Calculated properties

## BaSb3 (C2/m), (201) surface
r2SCAN+rVV10 results
surface energy γ: 0.57 J/m²

## HfZn (R$\bar{3}$m), (10$\bar{1}$7) facet
r2SCAN meta-GGA results
surface energy γ: 1.92 J/m²

## ThGeO$_{4}$ (thorium germanate) (I4$_{1}$/amd), (310) facet
r2SCAN meta-GGA results
surface energy γ: 1.07 J/m²

## Ta$_{3}$NbSi$_{2}$ (Cmmm), (001) facet
r2SCAN meta-GGA results
surface energy γ: 2.90 J/m²

## YZrCu$_{2}$ (Amm2), (111) facet
DFT (PBEsol) results
surface energy γ: 1.33 J/m²

## Na$_{6}$BiS$_{2}$ (P$\bar{3}$m1), (01$\bar{1}$2) facet
r2SCAN+rVV10 results
surface energy γ: 0.36 J/m²

## Al2O3 (R-3), (21-31) surface
r2SCAN meta-GGA results
surface energy γ: 1.49 J/m²
measured: Al2O3 (phase not stated): mean surface energy = 0.905 J/m² (polycrystal)

## Zr$_{15}$Ag$_{2}$Hg$_{2}$Sb (R$\bar{3}$m), (10$\bar{1}$1) facet
r2SCAN+rVV10 results
surface energy γ: 1.97 J/m²

## CuV$_{2}$O$_{6}$ (copper metavanadate) (Pbcn), (210) facet
r2SCAN+U+rVV10 results
surface energy γ: 0.92 J/m²

## HfTaFeCoAs$_{2}$ (Pmn2$_{1}$), (101) facet, treated as non-magnetic
r2SCAN meta-GGA results
remark: may be polar
surface energy γ: 2.13 J/m²

## Pt$_{2}$SnSi (P2$_{1}$/m), (102) facet
DFT (PBEsol) results
remark: perhaps lowered by a distortion
surface energy γ: 1.02 J/m²

## Ru$_{4}$Zn$_{2}$SnGe (P4/mmm), (112) facet
r2SCAN+rVV10 results
surface energy γ: 2.02 J/m²

## TbGeSe$_{3}$ (P2$_{1}$/c), (010) facet
r2SCAN+D4 results
surface energy γ: 0.47 J/m²

## MgHf15C8N8 (P1), (1-10) surface
DFT-LDA results
surface energy γ: 1.93 J/m²

## KScSeS (R3m), (11$\bar{2}$0) facet
r2SCAN+rVV10 results
surface energy γ: 0.72 J/m²

## fluorite-type cobalt disilicide, (110) facet, treated as non-magnetic
DFT (PBEsol) results
surface energy γ: 2.01 J/m²